Q: What does GGA-PBEsol give for a (0001) slab of rhodium silicide Rh3Si2 (P-3m1) (10.1 Å thick film)?
A: The theoretical VBM–CBM gap is 0.00 eV.

Q: What does r²SCAN give for intermetallic LiYGa4 (P-6m2)?
A: The theoretical VBM–CBM gap is 0.00 eV.

Q: What does HSE06@PBE give for a (010) slab of tantalum(V) oxide (Ta2O5) (Pmmn) (6.5 Å thick film)?
A: The theoretical VBM–CBM gap is 3.79 eV.
When bulk Ta2O5 (phase not stated) is measured, the band gap is 3.9 eV.

Q: What does HSE03 give for ordered Cd0.5Zn0.5O (Pmn21)?
A: The theoretical VBM–CBM gap is 1.41 eV.

Task: estimate the GGA-PBEsol result for Al2Ga2PNSb2 (P2).
Answer: theoretical VBM–CBM gap 0.00 eV

Task: estimate the PBE+D3(BJ) result for a (11-20) slab of lanthanum silver zinc arsenide LaAgZnAs2 (P3m1) (8.6 Å thick film).
Answer: theoretical VBM–CBM gap 0.70 eV

Q: What does HSE06@PBE give for the (010) surface of AlGa3N4 (Cm) (4.8 Å film)?
A: The theoretical VBM–CBM gap is 2.54 eV.
In the lab, Al0.25Ga0.75N (alloy) shows an optical gap of 4.2 eV (film, nanostructure, 10 K, approximate absorption edge, waveguide layer in GaN quantum dot heterostructure, photoluminescence excitation).

Q: What does HSE give for the vanadium niobium oxide VNbO5 (Pmc21)?
A: The theoretical VBM–CBM gap is 2.67 eV.

Task: estimate the PBE0 result for AlIn3As4 (P-43m).
Answer: theoretical VBM–CBM gap 1.64 eV

Task: estimate the HSE06@PBE result for the (111) surface of C (Fd-3m) (10.3 Å film, hydrogen-capped).
Answer: theoretical VBM–CBM gap 3.44 eV
Experimentally, bulk C (diamond, Fd-3m) has a band gap of 5.47 eV (300 K).

Q: What does r²SCAN give for ordered Sn0.5Si0.5O2 (010) (Cmmm) (9.8 Å thick film)?
A: The theoretical VBM–CBM gap is 1.67 eV.

Q: What does PBE+D3 give for the lithium aluminum gallium oxide Li3AlGa2O6 (C2/m)?
A: The theoretical VBM–CBM gap is 1.44 eV.